First-principles data

A Zn atom (with a share of the trapped electrons; neighbours O at 2.02, 2.06 and 2.14 Å; nearest metal In at 2.59 Å; 3.03 Å from the defect) at an O vacancy holding one H (charge -1; as H on metal; the missing O was bonded to 1 In, 1 Ga and 1 Zn; nearest metals Ga at 1.8 Å, Zn at 2.1 Å, In at 2.6 Å, Zn at 3.0 Å and Ga at 3.2 Å) in non-crystalline In–Ga–Zn oxide with [In]:[Ga]:[Zn] = 1:2:1 was studied in DFT-r2SCAN (remark: a learned potential made the glass; it may ionize in a larger cell; metals trap two of the electrons, and in HSE06 such forms are almost never as stable as charge +1), where its sphere-projected s population difference for the same atom (defective minus defect-free) equals 0.06.
A C atom (in C12H33HfN4; bonded to 3 H and C; one of 4 alike) of reacted Hf(NEtMe)4 (turned into C12H33HfN4 (with H from the slab, on O)) on hydroxylated bixbyite In2O3(111), with 3.4 bridging OH per nm² (coverage 0.56 per nm²) was studied in r2SCAN+rVV10 (remark: other products may be lower), where its interatomic distance between bonded C and H atoms equals 1.09 Å, its bonded C–C distance equals 1.52 Å and its vertical position with respect to the top non-H surface atom prior to adsorption equals 2.5 Å.
Within RPBE on rescaled r2SCAN geometries, a free-standing 0.44 nm diameter [110] nanowire of Mo3Al (Pm-3n) (7 atoms per repeat, as Al2Mo5) (remark: functionals differ widely on its moments) is found to have a broadened density of states at the Fermi level (E_F in the band gap) of 0.435 states/(eV atom).
Within HSE06 ΔSCF on r2SCAN geometries, a Zn atom (neighbours O at 1.92, 1.98 and 1.99 Å; H at 1.63 Å; nearest metal In at 3.15 Å; 1.63 Å from the defect) at interstitial H (charge -1; as H on metal; nearest metals Zn at 1.6 Å, In at 1.9 Å, In at 2.3 Å, Zn at 3.0 Å and Zn at 3.5 Å) in non-crystalline In–Ga–Zn oxide with [In]:[Ga]:[Zn] = 3:1:1 (remark: not checked against measurements; a learned potential made the glass; usually not the lowest form at this charge; without the cell's charged background, about 0.2 eV higher per unit of positive charge) is found to have a Zn 2p BE shift vs. mean Zn BE of the defect-free film of 0.11 eV.
heavily Zn-doped 4H-SiC (P6_3mc) with 6.25% substitution on the Si sublattice (3.0×10²¹ cm⁻³) (neutral dopant in a periodic supercell, hexagonal site with 4 C neighbors, undoped r2SCAN lattice parameters, 3m site symmetry, without SOC) was studied in TASK on r2SCAN geometries (remark: not checked against measurements; another form is close in energy, and other methods may prefer it; its carriers are neither clearly free nor bound; the valence band edge is ill-defined), where its computed centroid of the second-lowest minority-spin impurity band in the band gap, measured from the valence band maximum equals 0.50 eV, its computed bottom of the second-lowest minority-spin impurity band in the gap above the valence band edge equals -0.07 eV, its computed upper band edge of the second-lowest minority-spin defect band in the gap, relative to the valence band top equals 0.90 eV, its occupation of the second-lowest minority-spin in-gap impurity band equals 6 %, its Zn share of the second-lowest minority-spin impurity band in the gap equals 19 % and its fraction of the second-lowest minority-spin in-gap impurity band localized on the neighbors of Zn equals 57 %.
Within DFT-r2SCAN, Ru_i in amorphous CaMgSi2O6 (defect charge +2, ensemble average over cells) (remark: a learned potential made the glass) is found to have a Bader charge of Ru in the initial state of the migration of 1.11 e, a total magnetic moment in the initial state of migration of 1 μB, a d_min(Ru–X), X = any atom, migration initial state of 2.07 Å and an E_strain of the glass (initial state of migration) of 3.62 eV.
Within PBEsol ΔSCF on r2SCAN+rVV10 geometries, a surface Al atom (bonded to F and 2 O, and to C of the adsorbate; 1.1 Å below the adsorbate-free surface's top heavy atom) beside reacted CF2 (split into CF (on Al and O) and F (on Al)) on amorphous Al2O3 with 7.2 F atoms/nm² (adsorbed at an areal density of 0.90/nm²) (remark: its lab check passed, but had no case like this; one small patch, and a learned potential made the glass; the surface is metastable, as it has a lower form; other products may be lower) is found to have a ΔBE(Al 2p3/2) vs. the substrate peak of -0.60 eV.
The reaction Zr-O + H2S → Zr-SH + H-O of one molecule with one Zr-O bond in ZrO2 glass (one site picked for a low-lying product, d(Zr–O) = 1.96 Å, ∠Zr–O–Zr = 146°, attacked Zr bound to 6 O, leaving O to 2 Zr) was studied in transition-state theory on r2SCAN+rVV10 (remark: not checked against measurements; a learned potential made the glass; other bonds change too; may be several orders of magnitude too high; the search is unsure in glasses with a metal; no tunnelling or back reaction), where its decadic logarithm of the rate coefficient in s⁻¹ for a molecule in the site neighbouring the bond at 25 °C equals 5.3 and its log10 of the reaction rate per bond in s⁻¹ at 25 °C, in equilibrium with the gas at 1 bar equals -19.1.
Rh migration by the vacancy mechanism in RuTi (Pm-3m) (starting from Rh on Ti's site and a vacancy of Ti, whose lowest pair has Rh moved to Ru's site) was studied in DFT-r2SCAN, where its Bader atomic charge of rhodium in the transition-state configuration equals -0.53 e, its μ(Rh) at the transition state equals 0 μB, its relaxation volume at the saddle point equals -2.0 Å³, its minimum Rh-Ru distance at the transition state equals 2.68 Å and its minimum Rh-Ti distance at the transition state equals 2.87 Å.
Within HSE06 on r2SCAN geometries, an O atom (bonded to 1 In and 3 Zn; 3.46 Å from the defect) at interstitial H (charge +1; as a hydroxyl; nearest metals Zn at 2.3 Å, Zn at 2.4 Å, Zn at 2.8 Å, Zn at 2.8 Å and Zn at 2.8 Å) in a-In-Zn-O (cation ratio In:Zn = 1:5) (remark: such values missed their lab check; a learned potential made the glass) is found to have a ¹⁷O quadrupolar coupling constant C_Q of 1.39 MHz.
An In atom (bonded to 5 O; 2.83 Å from the defect) at interstitial H (charge +1; as a hydroxyl; nearest metals Zn at 2.5 Å, Zn at 2.6 Å, Zn at 2.6 Å, In at 2.6 Å and In at 2.8 Å) in a-In-Zn-O (cation ratio In:Zn = 1:1) was studied in DFT-r2SCAN (remark: such values missed their lab check, which had only other elements; a learned potential made the glass; the sign means little, as η is near 1), where its C_Q(¹¹⁵In) equals -252 MHz and its asymmetry η_Q of the quadrupole coupling tensor equals 0.98.
Within PBEsol on HSE06 geometries, an Y-for-Zr substitution next to a Ta-for-Hf substitution (YZr–TaHf) in Hf1 O4 Zr1 (#7) (polar orthorhombic phase, Hf and Zr in alternate (001) planes, charge +1, spin 1/2, about C1 symmetry, nucleus: O with 2 Hf at 2.05 to 2.28 Å and 1 Zr at 2.17 Å, 2.39 Å from the atom with the most spin) (remark: a lower, rearranged state exists) is found to have a ¹⁷O hyperfine coupling (A_xx + A_yy + A_zz)/3 of -20.6 MHz, an A_dip(¹⁷O) (A∥ = A_iso + 2A_dip) of -41.0 MHz, a nuclear quadrupole coupling constant of ¹⁷O of -3.89 MHz and a net spin within the atom's Voronoi cell of 0.266 electrons.
MoCl5 on the (101) surface of α-cristobalite SiO2 carrying 4.9 Si–CH3 groups per nm² (coverage 0.61 × 10¹⁴ cm⁻², molecular state) was studied in ωB97M-V//r2SCAN+rVV10 (remark: not checked against measurements; at best metastable, as a reacted form is lower in r2SCAN+rVV10), where its E_ad (negative values indicate attraction to the surface) equals -0.44 eV.
Within PBEsol on rescaled r2SCAN geometries, an added helium atom in amorphous Ti42Si8N50 (saddle point that sets the percolation threshold energy in one cell, nearby Ti at 1.88, 1.96 and 2.07 Å, not ZPE-corrected) (remark: not checked against measurements; for H in metallic glasses such barriers are mostly above the measured ones; a learned potential made the glass) is found to have a solution energy plus diffusion barrier per atom, from He gas of 2.75 eV and an E_a for diffusion of 2.32 eV.
CHOH on Ir(111) with 1.9 preadsorbed MeCp ligands per nm² (surface cell area 1.61 nm²) was studied in rev-vdW-DF2 (remark: this method missed its lab check on clean surfaces), where its energy of formation from CH4(g), H2O(g) and H2(g) equals 1.10 eV.
Within r2SCAN+rVV10, a gain peak (mostly the scissor of BH2 bonded to B) in the infrared difference spectrum (after less before, reacting groups only, field normal to the surface, 20 cm-1 line width) of the step Si-H* + B2H6 → Si-B2H5* + H2 on (2×1)-reconstructed Si(100) surface with each dimer atom capped by a single H (cell area 1.2 nm²) (remark: the product may have lower forms) is found to have a harmonic frequency of 1168 cm^-1.
Within PBE0-D3(BJ)/SMD//B3LYP-D4, the aqueous cleavage of the Si-Si bond of SiHF2-SiH3 (a cluster model of silicon) by F⁻ with NH4⁺ (3 further explicit waters, etchant at 1 mol/L, its parts already together, associative path) (remark: this method missed its lab check; in ωB97M-V/SMD it lies below a neighboring minimum, so is no barrier from that side) is found to have a ΔG(TS3, 2 H transfers) vs. separated reactants at 25 °C of 33.2 kJ/mol.
Within B2GP-PLYP-D3(BJ)//ωB97X-D3(BJ), the gas-phase dissociation ZrH(iPr)3 → ZrH(iPr)2 + iPr (remark: not checked against measurements) is found to have a ΔE_diss(0 K) of 2.82 eV.
A Cl atom (in Cl3OW; bonded to W, and to 2 Mo of the surface) of reacted WOCl4 (split into Cl3OW (on Mo) and Cl (on Mo)) on clean Mo(110) (adsorbed at an areal density of 0.89/nm²) was studied in r2SCAN+rVV10 (remark: other products may be lower), where its interatomic distance between bonded Cl and W atoms equals 2.46 Å, its shortest adsorbate–surface Cl–Mo distance equals 2.58 Å, its length of the longest bond from chlorine to surface molybdenum equals 2.71 Å and its vertical position with respect to the top non-H surface atom prior to adsorption equals 2.2 Å.
The reaction GeCl2(g) + H* → GeHCl2* (insertion in a surface bond) at a surface Ge atom on Ge(111) surface covered with adsorbed hydrogen (1.25 nm² surface cell) was studied in transition-state theory on HSE06-D3(BJ)//r2SCAN+rVV10 with a ωB97M-V cluster correction (remark: not checked against measurements), where its log10 of the reaction rate per free site in s⁻¹ from the gas at 1 Torr and 300 °C equals -5.1, its log10 of the reaction rate per free site in s⁻¹ from the gas at 1 Torr and 400 °C equals -4.1, its log10 of the reaction rate per free site in s⁻¹ from the gas at 1 Torr and 500 °C equals -3.4, its log10[k(300 °C)/s⁻¹], starting from the adsorbed state equals 2.1, its log10[k(400 °C)/s⁻¹], starting from the adsorbed state equals 3.6 and its log10[k(500 °C)/s⁻¹], starting from the adsorbed state equals 4.8.
Within r2SCAN-D4/SMD//B3LYP-D4, the reaction HCl + Sn(OH)(OSnOH) → SnCl(OH) + Sn(OH)2 in aqueous solution (purely implicit solvation in pure water, undissociated molecules at 1 M) (remark: checked against only a few measurements) is found to have a ΔG of reaction (25 °C) of -77.8 kJ/mol.
A Si-for-La substitution next to a N-for-O substitution (SiLa–NO) in hexagonal La2O3 (#164) (charge +3, at a 4-fold site of O, C1 symmetry, atom: the defect's N, with 1 O, 1 Si and 2 La as neighbours) was studied in DFT-r2SCAN, where its on-site IFC along the stiffest principal axis (rest of the lattice fixed) equals 35.1 eV/Å², its middle eigenvalue of the on-site force-constant matrix with all other atoms held fixed equals 18.3 eV/Å² and its on-site force constant along the softest direction (all other atoms fixed) equals 3.47 eV/Å².
Within PBE0-D3(BJ)/SMD//B3LYP-D4, the cleavage of the In–N bond by aqueous OH⁻ in the InCl2(H2O)-NH2 cluster model of InN (microsolvated by 3 additional H2O, c(etchant) = 1 mol/L, bond hydrolysis) (remark: this method missed its lab check; includes the metal's uptake of water; the metal may hold too few waters) is found to have a relative Gibbs energy of the post-reaction complex (25 °C, separated reactants as zero) of -11.4 kJ/mol.
the aqueous cleavage of the Ge-O bond of Ge(OH)3-OGe(OH)3 (a cluster model of GeO2) by OH⁻ (6 further explicit waters, etchant at 1 mol/L, associative path) was studied in ωB97M-V/SMD//B3LYP-D4 (remark: this method missed its lab check), where its free energy of the pre-reaction complex with respect to the isolated reactants at 25 °C equals -21.3 kJ/mol, its activation free energy ΔG‡ from the isolated reactants to TS1 at 25 °C (H transfer with formation of the Ge-O bond) equals -16.1 kJ/mol, its ΔG(separated reactants → intermediate adduct) at 25 °C equals -31.6 kJ/mol, its ΔG of TS2 vs. separated reactants (Ge–O cleavage, 25 °C) equals -8.4 kJ/mol and its relative Gibbs energy of the post-reaction complex (25 °C, separated reactants as zero) equals -21.9 kJ/mol.